| Formula | Case | Method | Remark | Result |
|---|---|---|---|---|
| low-density amorphous InGaZnO$_{4}$ (5.53 g/cm³) | O atom (bonded to 1 In, 1 Ga and 1 Zn at 1.84 to 2.04 Å), defect-free, melt-quenched sample 8 | r2SCAN with semicore states | such values missed their lab check; a learned potential made the glass | electric quadrupole coupling constant C_Q of the O-17 nucleus 5.51 MHz |
| amorphous In-Ga-Zn-O (In:Ga:Zn = 3:1:1) | O atom (bonded to 3 In and 1 Zn at 2.01 to 2.47 Å), defect-free, melt-quenched sample 3 | DFT-r2SCAN | such values missed their lab check; a learned potential made the glass | electric quadrupole coupling constant C_Q of the O-17 nucleus -1.91 MHz; asymmetry parameter η of the electric field gradient tensor 0.26 |
| Ga$_{2}$O$_{3}$ in the amorphous phase | O atom (bonded to 3 Ga; 3.60 Å from the defect) at an O vacancy (charge 0; the missing O was bonded to 3 Ga; nearest metals Ga at 1.3 Å, Ga at 1.8 Å, Ga at 1.9 Å, Ga at 3.2 Å and Ga at 3.4 Å) | DFT-r2SCAN | such values missed their lab check; a learned potential made the glass; includes a lasting rearrangement of the glass | electric quadrupole coupling constant C_Q of the O-17 nucleus 5.93 MHz; asymmetry parameter η of the electric field gradient tensor 0.28 |
| amorphous In-Ga oxide (In:Ga = 3:1) | O atom (bonded to 3 In and 1 Ga; 2.76 Å from the defect) at an O vacancy (charge 0; the missing O was bonded to 3 In and 1 Ga; nearest metals Ga at 1.6 Å, In at 1.9 Å, In at 2.4 Å, In at 2.5 Å and In at 3.7 Å) | DFT-r2SCAN | such values missed their lab check; a learned potential made the glass; the sign means little, as η is near 1 | electric quadrupole coupling constant C_Q of the O-17 nucleus 2.68 MHz; asymmetry parameter η of the electric field gradient tensor 0.96 |
| amorphous In-Ga-Zn-O (In:Ga:Zn = 5:1:3) | O atom (bonded to 1 In, 1 Ga and 2 Zn; 3.41 Å from the defect) at an O vacancy holding one H (charge +1; as H on metal; the missing O was bonded to 1 Ga and 2 Zn; nearest metals Ga at 1.9 Å, Zn at 2.0 Å, Zn at 2.3 Å, In at 3.0 Å and Ga at 3.4 Å) | DFT-r2SCAN | such values missed their lab check; a learned potential made the glass | electric quadrupole coupling constant C_Q of the O-17 nucleus -4.46 MHz; asymmetry parameter η of the electric field gradient tensor 0.64 |
| amorphous In-Ga-Zn-O (In:Ga:Zn = 2:1:3) | O atom (bonded to 3 In and 1 Zn; 2.66 Å from the defect) at an O vacancy (charge +2; the missing O was bonded to 2 In and 1 Zn; nearest metals Zn at 2.1 Å, In at 2.2 Å, In at 2.3 Å, In at 3.3 Å and Zn at 3.5 Å) | DFT-r2SCAN | such values missed their lab check; a learned potential made the glass | electric quadrupole coupling constant C_Q of the O-17 nucleus -2.03 MHz; asymmetry parameter η of the electric field gradient tensor 0.77 |
| amorphous In-Ga-Zn-O (In:Ga:Zn = 1:1:2) | O atom (bonded to 1 In, 1 Ga and 2 Zn; 3.86 Å from the defect) at an O vacancy holding two H (charge +2; as one H on metal and a hydroxyl; the missing O was bonded to 1 In and 3 Zn; nearest metals Zn at 2.0 Å, Zn at 2.0 Å, In at 2.1 Å, Zn at 2.4 Å and Zn at 3.6 Å) | DFT-r2SCAN | such values missed their lab check; a learned potential made the glass | electric quadrupole coupling constant C_Q of the O-17 nucleus -2.68 MHz; asymmetry parameter η of the electric field gradient tensor 0.77 |
| amorphous In-Zn oxide (In:Zn = 5:1) | O atom (bonded to 4 In; 2.65 Å from the defect) at interstitial H (charge +1; as a hydroxyl; nearest metals In at 2.5 Å, In at 2.7 Å, In at 2.8 Å, In at 2.8 Å and In at 2.9 Å) | HSE06 on r2SCAN geometries | such values missed their lab check; a learned potential made the glass | electric quadrupole coupling constant C_Q of the O-17 nucleus -2.01 MHz |